Simulation summary

According to DFT (PBEsol), Mn₃GaN (manganese gallium nitride) in Pm3̄m has a volume of 10.4 Å³/atom.